First-principles data

ordered Ba0.75Ca0.25S (Cmmm, no. 65); GLLB-SC; calculated Eg 4.4 eV